DFT results

| Crystal | Space group | Theory | Result |
|---|---|---|---|
| RbNp2F7 | Cmmm, No. 65 | HSE06 | calculated E_g 2.77 eV |
| Rb2CuVTe4 | Fddd, No. 70 | r2SCAN+rVV10 | size of the Cu NMR quadrupolar coupling C_Q 3.74 MHz; Cu NQR frequency ν_NQR (highest line) 1.94 MHz; V_zz at the V nucleus 0.65 ×10²¹ V/m²; vanadium electric field gradient (EFG) asymmetry parameter 0.50; size of the V NMR quadrupolar coupling C_Q 0.822 MHz; V NQR frequency ν_NQR (highest line) 0.171 MHz |
| NaSn2As2 | R-3m, No. 166 | r2SCAN+rVV10 | normalized first moment of the occupied As 4p projected density of states about E_F -2.42 eV |
| Y2Hf2O5Se2 | I4/mmm, No. 139 | r2SCAN | elastic constant C11 238 GPa; elastic constant C12 65.8 GPa; elastic constant C13 85.9 GPa; elastic constant C33 166 GPa; elastic constant C44 39.6 GPa; elastic constant C66 89.0 GPa |
| Ba12Rh5Ag | C2/m, No. 12 | r2SCAN+rVV10 | density of states at the Fermi level 0.72 per eV per atom |
| C5H7NO5S | P2_1/c, No. 14 | r2SCAN+rVV10 shifted to the HSE06 gap | threshold energy for direct absorption of 1 per micrometer 6.21 eV; calculated onset energy in excess of the band gap E_g 0.10 eV; threshold energy for direct absorption of 10 per micrometer 6.84 eV; coefficient of direct absorption for 589 nm light 0.00 per μm; limiting efficiency of a 0.5-micrometre-thick solar cell based on the direct absorption spectrum 0.0 % |
| Sr2NbWN5 | Cmc2_1, No. 36 | r2SCAN | first-neighbor distance r(W–N) 1.79 Å; first-neighbor distance r(Nb–N) 1.82 Å; first-neighbor distance r(Sr–N) 2.61 Å |
| BaAg2GeTe3Se | P1, No. 1 | r2SCAN+rVV10 | E_f -0.65 eV/atom |
| Hf2Pd2Au2InAl | P-4m2, No. 115 | r2SCAN | colour parameter L* 72; colour parameter a* 4; b* coordinate in CIELAB colour space 5; C* (CIELAB color) 6 |
| PdTeBrCl | P-1, No. 2 | r2SCAN+rVV10 | Pd 4d electron count per atom (filled states) 9.1; occupied Pd 4d band center relative to the valence band maximum -2.61 eV; Te 5s electron count per atom (filled states) 1.9; occupied Te 5s band center relative to the valence band maximum -11.04 eV; Te 5p electron count per atom (filled states) 3.5; occupied Te 5p band center relative to the valence band maximum -3.52 eV |
| Sc2Au8Zn | Immm, No. 71 | r2SCAN | E_f -0.50 eV/atom |
| Ti2Ru5GeB2 | P4/mbm, No. 127 | r2SCAN | ε_2^inter(0.5 eV) 39; ε_2^inter(0.75 eV) 21; ε_2^inter(1 eV) 17; ε_2^inter(1.25 eV) 13; ε_2^inter(1.5 eV) 19; ε_2^inter(2 eV) 29 |
| Zr4SnN2S | P-6m2 | r2SCAN | N 2p electron count per atom (filled states) 4.0; normalized first moment of the occupied N 2p projected density of states about E_F -5.56 eV; S 3p electron count per atom (filled states) 4.6; normalized first moment of the occupied S 3p projected density of states about E_F -5.60 eV |
| RbTl2PuF6 | P2_1/c, No. 14 | r2SCAN+U | E_f -2.98 eV/atom |
| Ca2AgScSe4 | P2/m, No. 10 | HSE06 | calculated minimum direct energy gap 1.78 eV; calculated SOC-corrected band gap 1.29 eV |
| HoWC2 | Pnma | r2SCAN | bulk modulus B 222 GPa |